Computed values

Sr2CN2Cl2 [C2/m], (010) surface, 10.6 Å film by PET-OMat-S (machine-learned potential) => surface energy 0.4 J/m²
Sc6In2GaN9 [P-31m], neutral N vacancy (site 2 of 3), 36-atom cell, from the pure elements by DFT-PBE => formation energy 3.7 eV
SnSi2CGe2 [Imm2] by DFT (LDA) (remark: doubtful) => density of states within about 0.2 eV of the Fermi level 0.023 states/eV per atom
WOS [Cmmm] by DFT-PBEsol => volume 14 Å³ per atom
(11-20) Al2CS surface [R3m], d_slab = 13.8 Å by PBE+D2 => electron affinity 3.9 eV
In4Ga2Al3Sb3As6 [Cm] by DFT-PBEsol => mean distance from Ga to its 4 nearest neighbours 2.518 Å, mean distance from In to its 4 nearest neighbours 2.672 Å
(11-20) RuCuAl4 surface [R-3m], d_slab = 8.1 Å by vdW-DF2 (remark: doubtful: it includes the strain energy of another functional's geometry) => surface energy 1.2 J/m²
SrPtAs [P63/mmc] by PET-OMAD-S (machine-learned potential) => volume 23 Å³ per atom
NaSnN [P63mc], (11-20) surface, 8.3 Å film by DFT-PBEsol => mean distance to the nearest neighbour 2.188 Å, distance between the film's outermost nuclei 7.786 Å, shortest distance between two atoms 2.009 Å
TaSe2 [P63/mmc], two-dimensional (2D) nanosheet, 2 monolayers by optB88-vdW => density of states within about 0.2 eV of the Fermi level 0.829 states/eV per atom
Nb2CN [Imm2], S substituting for N, 25% S by LDA (VWN) => density of states within about 0.4 eV of the Fermi level 0.460 states/eV per atom
NbReSi [P31m], neutral Si vacancy (6-fold site), supercell of 27 atoms by DFT-PBE => density of states within about 0.4 eV of the Fermi level 0.409 states/eV per atom
(010) TiNbO4 surface [Cmmm], d_slab = 6.8 Å by DFT (r2SCAN) => work function 4.0 eV
(100) rutile VO2 surface, d_slab = 9.2 Å by DFT-PBE => mean distance to the nearest neighbour 1.840 Å, distance between the film's outermost nuclei 8.836 Å, shortest distance between two atoms 1.754 Å
TaNb2V3N6 [Amm2] by WC => density of states within about 0.4 eV of the Fermi level 0.313 states/eV per atom
Al2AsSb [R3m], (11-20) surface, 14.6 Å film by WC => ionization energy 4.8 eV
GaAl3P2Sb2 [P-4m2], S replacing P, on 1 of 8 sublattice sites by PET-OMat-S (machine-learned potential) => substitution energy -0.1 eV
(11-20) CdHgZnS3 surface [P3m1], d_slab = 8.2 Å by HSE06@PBE => ionization energy 6.6 eV
PtAl, thin (110)-oriented layer, thickness ≈ 13 Å, Ge substituted for the outermost Al by DFT-PBEsol => work function 4.6 eV
Li2MnO2F [Cc] by MS2 => largest spin moment on one atom 3.644 μB
ordered Cd0.5Zn0.5Se [P-4m2], neutral Cd vacancy, supercell of 32 atoms by DFT-PBEsol (remark: doubtful: the moment doesn't fit the electron count, so bands are partly filled on this k-mesh) => net spin moment of the cell 0.888 μB, largest spin moment on one atom 0.062 μB
Ag4Pb2SiGeS8 [C2] by DFT-PBEsol => volume 23 Å³ per atom
(110) zinc blende GaAs surface [F-43m], d_slab = 10.2 Å by DFT-PBE => electron affinity 4.1 eV; vs experiment: electron affinity 4.07 eV (single crystal, (110) face, photoelectric threshold minus gap)
BaSr3Zr4O12 [Pm] by PBEsol0 (remark: doubtful: it includes the strain energy of another functional's geometry) => energy of mixing from SrZrO3 and BaZrO3 in the Pnma structure 8.513 meV/atom